At the DFT-PBE level, PdPtCo2O4 (palladium platinum cobalt oxide) (P2/m, #10) ((010) in-plane biaxial strain of +1.5%) shows a density of electronic states g(E) within roughly 0.2 eV on either side of the Fermi level of 0.223 states/eV per atom, an E(ε) − E(0) of 6.532 meV atom⁻¹ and an avg. in-plane stress (+ = tension) of 6.680 GPa.

At the r²SCAN+rVV10 level, TaNbP2 (tantalum niobium phosphide) (P-6m2, #187) (remark: doubtful) shows a density of electronic states g(E) within roughly 0.2 eV on either side of the Fermi level of 0.641 states/eV per atom.

At the DFT-PBEsol level, RuCo3Si4 (ruthenium cobalt silicide) (R3, #146) shows a density of electronic states g(E) within roughly 0.2 eV on either side of the Fermi level of 0.712 states/eV per atom, a spin polarization ratio near the Fermi energy of -15.77 % and a largest on-site spin moment of 0.118 μ_B.

At the DFT-PBEsol level, Sc2TaSbN4 (P-6m2, #187) shows a density of electronic states g(E) within roughly 0.2 eV on either side of the Fermi level of 0.193 states/eV per atom.